First-principles data

At the r²SCAN with spin–orbit coupling level, TaNi5Pt6 (space group Cmmm) shows an orbital moment per Ta atom (M ∥ a) of -0.016 Bohr magnetons and an orbital moment of Ta for c-axis magnetisation of -0.019 Bohr magnetons.
According to r²SCAN with spin–orbit coupling, Sr4AlRuO8 (space group Cmmm) has an orbital magnetic moment of ruthenium with spins along the b axis of -0.015 Bohr magnetons and an orbital moment per Ru atom (M ∥ a) of -0.013 Bohr magnetons.
At the r²SCAN with spin–orbit coupling level, monoclinic VAlLa2O6 (space group P21/c) shows an orbital moment per V atom for M ∥ [1 0 0.06] of -0.035 Bohr magnetons.
According to r²SCAN with spin–orbit coupling, BaMnIrP2 (space group I-4m2) has an orbital moment of Mn for c-axis magnetisation of -0.015 Bohr magnetons and a Mn orbital moment for magnetization along [1 −1 0] of 0.054 Bohr magnetons.
According to r²SCAN with spin–orbit coupling, tetragonal RhMn3La2P4 (space group P-4m2) has an orbital moment of Rh for c-axis magnetisation of 0.002 Bohr magnetons.
According to r²SCAN with spin–orbit coupling, tetragonal Ga2IrCo (space group P4/mmm) has an orbital moment of Co for c-axis magnetisation of 0.043 Bohr magnetons and an orbital moment per Co atom (M ∥ a) of 0.039 Bohr magnetons.
According to r²SCAN with spin–orbit coupling, tetragonal SnFe2MnN (space group P4/mmm) has an orbital moment of Mn for c-axis magnetisation of 0.037 Bohr magnetons, an orbital moment of Fe for c-axis magnetisation of 0.033 Bohr magnetons, an orbital moment of N for c-axis magnetisation of 0.005 Bohr magnetons and an orbital moment per Mn atom (M ∥ a) of 0.013 Bohr magnetons.
According to r²SCAN with spin–orbit coupling, tetragonal Co2ScAs2 (space group P4/nmm) has an orbital moment per Sc atom (M ∥ a) of -0.005 Bohr magnetons.
At the r²SCAN with spin–orbit coupling level, orthorhombic MnLiNa2As2 (space group Ibam) shows an orbital moment of Mn for c-axis magnetisation of 0.020 Bohr magnetons, an orbital moment of As for c-axis magnetisation of 0.014 Bohr magnetons, an orbital moment per Mn atom (M ∥ a) of 0.020 Bohr magnetons and an orbital moment per As atom (M ∥ a) of 0.012 Bohr magnetons.
According to r²SCAN with spin–orbit coupling, monoclinic AuV2 (space group C2/m) has an orbital moment per Au atom for M ∥ [1 −0.09 0.57] of 0.004 Bohr magnetons and an orbital moment per Au atom for M ∥ [−0.05 −0.24 1] of 0.006 Bohr magnetons.
At the r²SCAN with spin–orbit coupling level, tetragonal AlNi14Mn (space group P4/mmm) shows an orbital moment of Mn for c-axis magnetisation of 0.013 Bohr magnetons and an orbital moment per Mn atom (M ∥ a) of 0.016 Bohr magnetons.
According to r²SCAN with spin–orbit coupling, tetragonal Pt3Mn2Nb (space group P4/mmm) has an orbital moment of Nb for c-axis magnetisation of -0.023 Bohr magnetons, an orbital moment of Mn for c-axis magnetisation of 0.023 Bohr magnetons, a Nb orbital moment for magnetization along [110] of 0.006 Bohr magnetons and a Mn orbital moment for magnetization along [110] of 0.023 Bohr magnetons.
According to r²SCAN with spin–orbit coupling, orthorhombic Pt4RhW (space group Pmmm) has an orbital magnetic moment of tungsten with spins along the b axis of -0.010 Bohr magnetons, an orbital magnetic moment of rhodium with spins along the b axis of 0.038 Bohr magnetons, an orbital moment per W atom (M ∥ a) of -0.011 Bohr magnetons and an orbital moment per Rh atom (M ∥ a) of 0.042 Bohr magnetons.
At the r²SCAN with spin–orbit coupling level, hexagonal Fe3MnSc2 (space group P63/mmc) shows an orbital moment of Mn for c-axis magnetisation of 0.002 Bohr magnetons, an orbital moment of Fe for c-axis magnetisation of 0.050 Bohr magnetons, an orbital moment per Mn atom (M ∥ a) of 0.008 Bohr magnetons and an orbital moment per Fe atom (M ∥ a) of 0.042 Bohr magnetons.
At the r²SCAN with spin–orbit coupling level, Ru2CrGa (space group Fm-3m) shows an orbital moment of Cr for c-axis magnetisation of 0.003 Bohr magnetons and an orbital moment per Cr atom (M ∥ a) of -0.004 Bohr magnetons.
According to r²SCAN with spin–orbit coupling, tetragonal MnHfSi (space group I4/mmm) has an orbital moment of Hf for c-axis magnetisation of -0.008 Bohr magnetons, an orbital moment of Mn for c-axis magnetisation of 0.014 Bohr magnetons, an orbital moment of Si for c-axis magnetisation of -0.004 Bohr magnetons, an orbital moment per Hf atom (M ∥ a) of -0.013 Bohr magnetons, an orbital moment per Mn atom (M ∥ a) of 0.016 Bohr magnetons and an orbital moment per Si atom (M ∥ a) of -0.003 Bohr magnetons.
At the r²SCAN with spin–orbit coupling level, SrCo2GeAs (space group I4mm) shows an orbital moment of Co for c-axis magnetisation of 0.054 Bohr magnetons.
At the r²SCAN with spin–orbit coupling level, tetragonal Mn3Nb2Sc (space group P4/mmm) shows an orbital moment of Sc for c-axis magnetisation of 0.007 Bohr magnetons.
According to r²SCAN with spin–orbit coupling, monoclinic Mn4CuO8 (space group C2/m) has an orbital moment per Cu atom for M ∥ [−0.01 0 1] of 0.037 Bohr magnetons and an orbital moment per Cu atom for M ∥ [1 0 0.94] of 0.064 Bohr magnetons.
At the r²SCAN with spin–orbit coupling level, tetragonal FeMo4V5 (space group P4/mmm) shows an orbital moment of Fe for c-axis magnetisation of 0.047 Bohr magnetons and an orbital moment per Fe atom (M ∥ a) of 0.049 Bohr magnetons.
At the r²SCAN with spin–orbit coupling level, barium monoferrite (BaFe2S4) (space group I4/m) shows an orbital moment of Fe for c-axis magnetisation of 0.036 Bohr magnetons and an orbital moment per Fe atom (M ∥ a) of 0.033 Bohr magnetons.
At the r²SCAN with spin–orbit coupling level, NiMnS3 (space group R-3) shows an orbital moment of Mn for c-axis magnetisation of 0.006 Bohr magnetons and an orbital moment per Mn atom (M ∥ a) of 0.004 Bohr magnetons.
According to r²SCAN with spin–orbit coupling, tetragonal Sn4Pt3MnBa2 (space group P-4m2) has an orbital moment of Mn for c-axis magnetisation of 0.002 Bohr magnetons and a Mn orbital moment for magnetization along [110] of 0.003 Bohr magnetons.
According to r²SCAN with spin–orbit coupling, tetragonal Rh6MnV (space group P4/mmm) has an orbital moment of Mn for c-axis magnetisation of 0.017 Bohr magnetons and an orbital moment per Mn atom (M ∥ a) of 0.020 Bohr magnetons.
At the r²SCAN with spin–orbit coupling level, Cr2Ni9Sb (space group P4/mmm) shows an orbital moment of Cr for c-axis magnetisation of 0.009 Bohr magnetons and an orbital moment per Cr atom (M ∥ a) of 0.006 Bohr magnetons.
At the r²SCAN with spin–orbit coupling level, Co2MnGa (space group P4/mmm) shows an orbital moment of Co for c-axis magnetisation of 0.015 Bohr magnetons, an orbital moment of Mn for c-axis magnetisation of 0.019 Bohr magnetons and an orbital moment per Mn atom (M ∥ a) of 0.017 Bohr magnetons.
According to r²SCAN with spin–orbit coupling, V4MnNi15 (space group P4/mmm) has an orbital moment of Mn for c-axis magnetisation of 0.015 Bohr magnetons and an orbital moment per Mn atom (M ∥ a) of 0.015 Bohr magnetons.
According to r²SCAN with spin–orbit coupling, tetragonal AlMnLaGe2 (space group I-4m2) has an orbital moment of Mn for c-axis magnetisation of 0.021 Bohr magnetons, an orbital moment of Ge for c-axis magnetisation of 0.002 Bohr magnetons, an orbital moment per Mn atom (M ∥ a) of 0.021 Bohr magnetons and an orbital moment per Ge atom (M ∥ a) of 0.001 Bohr magnetons.
According to r²SCAN with spin–orbit coupling, LaMnRuAs2 (space group I-4m2) has an orbital magnetic moment of manganese with spins along the b axis of 0.027 Bohr magnetons, an orbital moment per Mn atom for M ∥ [1 0 0.06] of 0.031 Bohr magnetons, an orbital moment per Ru atom for M ∥ [1 0 0.06] of -0.002 Bohr magnetons and an orbital moment per As atom for M ∥ [1 0 0.06] of 0.003 Bohr magnetons.
According to r²SCAN with spin–orbit coupling, monoclinic VZnSi2O6 (space group C2/c) has an orbital moment per V atom for M ∥ [1 0 0.65] of -0.026 Bohr magnetons.
According to r²SCAN with spin–orbit coupling, tetragonal Ga2Fe2LaC (space group P4/mmm) has an orbital moment of Ga for c-axis magnetisation of -0.006 Bohr magnetons.
According to r²SCAN with spin–orbit coupling, Fe6Ge2C (space group P4/mmm) has an orbital moment of C for c-axis magnetisation of 0.005 Bohr magnetons.